First-principles data

| Formula | Space group | Theory | Calculated direct–fundamental quasiparticle gap difference (G₀W₀, electron–hole interaction neglected) [eV] |
|---|---|---|---|
| RbLiS | P4/nmm, tetragonal | G₀W₀@r2SCAN | 0.06 |
| rock-salt BaSe | Fm-3m | G₀W₀@r2SCAN | 0.22 |
| zincblende magnesium selenide | - | G₀W₀@r2SCAN | 0.00 |
| NaMg2PCl2 | P-3m1, trigonal | G₀W₀@r2SCAN | 0.22 |
| ThOsO4F4 | F-43m, cubic | G₀W₀@r2SCAN | 0.00 |
| Ca7NbSi2N9 | P21/m, monoclinic | G₀W₀@r2SCAN | 0.00 |
| NaIn4Br5 | Immm, orthorhombic | G₀W₀@r2SCAN | 0.61 |
| NaLiS | Pnma, orthorhombic | G₀W₀@r2SCAN | 0.00 |
| KVO3·H2O | Pnma | G₀W₀@r2SCAN | 0.09 |
| M-yttrium orthoniobate | - | G₀W₀@r2SCAN | 0.13 |
| caesium tetraiodoaluminate | I-4, tetragonal | G₀W₀@r2SCAN | 0.17 |
| CsScS2 | I-42d, tetragonal | G₀W₀@r2SCAN | 0.00 |